Computed values

compound, functional, remark, energy barrier for the surface reaction from the adsorbed initial state [eV], apparent activation energy relative to the gas-phase reactant [eV]
H2O(a) → OH(a) + H(a) on the Ru(10-11) facet, r2SCAN+rVV10//rev-vdW-DF2, the same calculation in rev-vdW-DF2 missed its lab check, 0.66, -0.12